bare Ti(0001), surface Ti atom (bonded to 9 Ti, and to 3 C, O and Mo of the adsorbate; 0.1 Å above the adsorbate-free surface's top heavy atom) beside reacted Mo(CO)6 (split into C4MoO4 (on Ti), C (on Ti), O (on Ti) and CO (on Ti)), coverage 0.84 per nm² by RPBE ΔSCF on r²SCAN+rVV10 geometries (remark: its lab check passed, but had no case like this; other products may be lower) => E_B(Ti 2p3/2) (E_F = 0, calibrated to one experimental line) 454.05 eV, Ti 2p3/2 binding energy shift relative to the substrate peak 0.31 eV
amorphous In-Ga-Zn oxide (In:Ga:Zn = 2:1:1), Ga atom (bonded to 5 O; 3.51 Å from the defect) at interstitial H (charge -1; as H on metal; nearest metals In at 1.8 Å, In at 1.9 Å, Zn at 2.7 Å, Zn at 3.0 Å and In at 3.2 Å) by r²SCAN (remark: such values missed their lab check; a learned potential made the glass; usually not the lowest form at this charge) => gallium-71 quadrupolar coupling C_Q -10.8 MHz, asymmetry η_Q of the quadrupole coupling tensor 0.64